Simulation summary

With r²SCAN+rVV10, we obtain for UReO6 [No. 147] a magnetic moment of 0.00 μ_B/atom.

With r²SCAN+U+rVV10, we obtain for VMoI6 [No. 84] a maximum local moment m_max of 2.49 μ_B, a spontaneous magnetization of 0.00 T and a min(E_non-FM) − EFM of -28.3 meV per magnetic atom.

Calculations on TaFe2As3 [No. 31] with r²SCAN+rVV10 (remark: the magnetic order is undecided) yield a maximum local moment m_max of 2.24 μ_B, a spontaneous magnetization of 0.01 T, a magnitude of the spin polarisation of the Fermi-level density of states of 5 % and a min(E_non-FM) − EFM of -106 meV per magnetic atom.

With r²SCAN, we obtain for Bi4O5S [Pbcn] a V/N of 18.7 Å^3/atom.

Calculations on ZrSeF2 [No. 10] with r²SCAN+rVV10 yield a V/N of 17.2 Å^3/atom.

With r²SCAN, we obtain for In2WO3 [No. 63] a mass density of 6.70 g/cm3, an energy relative to competing phases of 95 meV per atom, an energy of cohesion of 5.02 eV/atom and a DOS at the Fermi level of 0.17 per eV per atom.

With HSE, we obtain for NaAlTe2 [No. 152] a calculated smallest direct band-gap energy Eg,dir of 2.91 eV and a calculated electronic band gap Eg with SOC included of 2.68 eV.

Calculations on Li2Ni2(SO4)3 [No. 60] with r²SCAN+U yield a magnetic moment of 0.00 μ_B/atom.